We ran transition-state theory on HSE06-D3(BJ)//r2SCAN+rVV10 on the reaction N-H* + MoO2Cl2 → N-MoO2Cl* + HCl on aminated monoclinic HfO2(001) surface with 3.8 NH2 and 3.8 OH groups per nm² (all in bridging sites) (1.06 nm² cell, gas at 10 Pa) (remark: not checked against measurements; the slab has a lower form) and found that its kB T² d ln k_des/dT for the gaseous product at 250 °C is 0.53 eV and its lg(k_des/s⁻¹) for gaseous product desorption, T = 250 °C is 10.5.

When bis(cyclopentadienyl)dimethylhafnium adsorbed on a full inhibitor layer of butanethiol (bound by BuSH → C4H9S* + ½ H2; 5.7 per nm²) on bare Ru(0001) (1.57 nm² cell) is calculated with rev-vdW-DF2//r2SCAN+rVV10 (remark: not checked against measurements), the molecular adsorption energy (negative if bound) is -0.48 eV.

We ran transition-state theory on r2SCAN+rVV10 on the reaction O-[C3H9Si]* + Mo(MeCp)(CO)2(NO) → O-Mo(CO)2(NO)* + [C3H9Si]MeCp (Mo(MeCp)(CO)2(NO) = dicarbonyl(methylcyclopentadienyl)(nitrosyl)molybdenum) at a full inhibitor layer of (dimethylamino)trimethylsilane (bound by SiMe3(NMe2) + H* → SiC3H9* + C2H7N; 2.8 per nm²) on non-crystalline SiO2 with 4.1 surface OH groups per square nanometer (1.45 nm² cell, gas at 10 Pa) (remark: not checked against measurements; from a constrained structure, not a true saddle; one patch of a glass that a learned potential made; the final products' energy is unknown; the slab has a lower form; with estimated vibrations) and found that its base-10 logarithm of the per-site net rate in s⁻¹ at 150 °C, assuming no competing reactions is -44.6, its base-10 logarithm of the per-site net rate in s⁻¹ at 250 °C, assuming no competing reactions is -36.3 and its base-10 logarithm of the per-site net rate in s⁻¹ at 350 °C, assuming no competing reactions is -30.6.

We ran transition-state theory on optB88-vdW//r2SCAN+rVV10 on bis(ethylcyclopentadienyl)ruthenium adsorbed on a full inhibitor layer of diethyl sulfide (bound by Et2S → C2H5S* + C2H5*; 2.2 per nm²), less one molecule per cell, on clean TiN(100) (1.78 nm² cell, gas at 10 Pa) (remark: not checked against measurements; with estimated vibrations) and found that its log10 of the equilibrium fractional coverage by the intact molecule at 250 °C, ignoring reactions is -2.3.

We ran transition-state theory on rev-vdW-DF2//r2SCAN+rVV10 on the reaction O-[C4H12NSi]* + HfCl4 → O-HfCl3* + [C4H12NSi]Cl at a full inhibitor layer of bis(dimethylamino)dimethylsilane (bound by SiMe2(NMe2)2 + H* → SiC4H12N* + C2H7N; 1.8 per nm²) on non-crystalline Al2O3 with 7.2 surface OH groups per square nanometer (1.11 nm² cell, gas at 10 Pa) (remark: not checked against measurements; an unconfirmed saddle; one patch of a glass that a learned potential made; the separated products may be too high; the slab has a lower form; with estimated vibrations) and found that its base-10 logarithm of the per-site net rate in s⁻¹ at 150 °C, assuming no competing reactions is -11.7, its base-10 logarithm of the per-site net rate in s⁻¹ at 250 °C, assuming no competing reactions is -9.5 and its base-10 logarithm of the per-site net rate in s⁻¹ at 350 °C, assuming no competing reactions is -8.0.

When the reaction Si-H* + MoOCl4 → Si-MoOCl3* + HCl on (110)-oriented silicon terminated with one hydrogen per topmost surface atom (1.25 nm² cell) is calculated with rev-vdW-DF2//r2SCAN+rVV10 (remark: not checked against measurements), the ΔE, separated reactants → adsorbed products is 0.44 eV, the overall energy change of reaction from isolated reactants to isolated products is 0.66 eV, the E(separated products) − E(separated reactants), with the surface annealed is 0.42 eV and the desorption energy of the gaseous by-product is 0.21 eV.

We ran transition-state theory on optB88-vdW//r2SCAN+rVV10 on the reaction [C5H14NSi]* + Si2Cl6 → Cl* + [C5H14NSi]Si(SiCl3)Cl2* at a full inhibitor layer of (dimethylamino)trimethylsilane (bound by SiMe3(NMe2) → SiC5H14N* + ½ H2; 2.0 per nm²) on bare W(110) (1.48 nm² cell, gas at 10 Pa) (remark: not checked against measurements; an unconfirmed saddle; the product can fall back, so it assumes a further step that takes 1 s; with estimated vibrations) and found that its base-10 logarithm of the per-site net rate in s⁻¹ at 250 °C, assuming no competing reactions is -12.5, its base-10 logarithm of the per-site net rate in s⁻¹ at 400 °C, assuming no competing reactions is -13.0 and its base-10 logarithm of the per-site net rate in s⁻¹ at 550 °C, assuming no competing reactions is -13.2.

We ran transition-state theory on optB88-vdW//r2SCAN+rVV10 on the reaction O-[C3H9Si]* + Hf(NMe2)4 → O-Hf(NMe2)3* + [C3H9Si]NMe2 (Hf(NMe2)4 = tetrakis(dimethylamido)hafnium) at a full inhibitor layer of (dimethylamino)trimethylsilane (bound by SiMe3(NMe2) + H* → SiC3H9* + C2H7N; 2.8 per nm²) on wurtzite ZnO(0001) surface hydroxylated with 5.6 OH/nm² at bridging sites (1.44 nm² cell, gas at 10 Pa) (remark: not checked against measurements; a higher saddle may lie on the way; from a constrained structure, not a true saddle; the polar slab has an unscreened field; the separated products may be too high; with estimated vibrations) and found that its base-10 logarithm of the per-site net rate in s⁻¹ at 150 °C, assuming no competing reactions is -37.6, its base-10 logarithm of the per-site net rate in s⁻¹ at 250 °C, assuming no competing reactions is -31.9 and its base-10 logarithm of the per-site net rate in s⁻¹ at 350 °C, assuming no competing reactions is -27.9.

When the reaction HfCp(NMe2)3 → C11H22HfN3* + H* (by C-H scission; HfCp(NMe2)3 = (cyclopentadienyl)tris(dimethylamido)hafnium) on bare (100) face of copper (1.01 nm² cell) is calculated with r2SCAN+rVV10 (remark: this method missed its lab check on barriers; crowded by its periodic images), the ETS relative to the separated reactants is -0.69 eV.

We ran r2SCAN+rVV10 on the reaction N-H* + Co(iPr-amd)2 → N-Co(iPr-amd)* + HiPr-amd (Co(iPr-amd)2 = bis(N,N'-diisopropylacetamidinato)cobalt) on a-Si3N4 surface bearing 4.3 NH2 groups and 4.3 NH groups per nm² (2.33 nm² cell) (remark: one patch of a glass that a learned potential made; the slab has a lower form) and found that its H–N separation at the saddle point for the bond that forms is 1.33 angstrom, its Co–N separation at the saddle point for the bond that forms is 2.00 angstrom, its dTS(N–H) of the bond cleaved in the reaction is 1.30 angstrom, its Co-N interatomic distance at the TS geometry (shorter of two bonds broken in the reaction) is 2.01 angstrom, its longer of the two scissile Co–N bond lengths in the TS geometry is 2.93 angstrom and its lower limit of the transition-state imaginary frequency is 1154 cm^-1.

When tetrakis(dimethylamido)hafnium adsorbed on a full inhibitor layer of butanethiol (bound by BuSH → C4H9S* + ½ H2; 5.0 per nm²), less one molecule per cell, on Mo(110), with half a layer of O in threefold hollows (2×1) (1.82 nm² cell) is calculated with transition-state theory on r2SCAN+rVV10 (remark: not checked against measurements; the reference layer relaxed to a lower form; with estimated vibrations), the log10 k_des (k_des in s⁻¹) for desorption of the intact molecule at 150 °C is 11.8.

We ran r2SCAN+rVV10 on the reaction Mo(CO)5* + H2 → Mo(CO)4(H2)* + CO on wurtzite CoO(0001) with 5.7 bridging OH per nm² (a model of cobalt's native oxide), carrying the product of Mo(CO)6 → Mo(CO)5* + CO (1.40 nm² cell) (remark: not checked against measurements; a lower path may exist; the ligand could probably leave far faster unaided) and found that its activation barrier from the adsorbed state is 0.72 eV and its ETS relative to the separated reactants is 0.59 eV.